DFT results

Mg3Cd2 [C2/m] by GGA-PBEsol (remark: doubtful: it relaxed to a cell whose proportions differ from the given one's by over 8%) → DOS within ~0.4 eV of EF 0.336 states/eV per atom, maximum zone-centre vibrational frequency of the computational cell 282.5 1/cm
Ti2As2TeSe [Imm2] by BEEF-vdW → DOS within ~0.4 eV of EF 0.245 states/eV per atom, mixing energy relative to TiAsTe and TiAsSe in the Immm structure 19.23 meV atom⁻¹
FeCoGe4 [Cmmm] by r2SCAN meta-GGA → DOS within ~0.4 eV of EF 0.242 states/eV per atom, spin polarization P close to the Fermi level 66.41 %, largest atomic spin magnetic moment 0.824 μB
VWMo2S6Se2 [P1] by GFN1-xTB (tight binding) (remark: doubtful: it relaxed to a cell whose proportions differ from the given one's by over 8%) → DOS within ~0.4 eV of EF 0.645 states/eV per atom, maximum zone-centre vibrational frequency of the computational cell 390.0 1/cm